DFT results

## amorphous InGaZnO4, In atom (with a share of the trapped electrons; neighbours O at 2.19, 2.20, 2.23, 2.24 and 2.28 Å; nearest metal Ga at 2.95 Å; 1.85 Å from the defect) at an O vacancy (charge 0; the missing O was bonded to 3 In and 1 Ga; nearest metals Ga at 1.4 Å, In at 1.9 Å, In at 2.2 Å, In at 2.6 Å and Ga at 3.4 Å)
r2SCAN ΔSCF results
remark: not checked against measurements; a learned potential made the glass
core-level In 3d binding-energy shift (relative to its element's mean in the defect-free film): -0.19 eV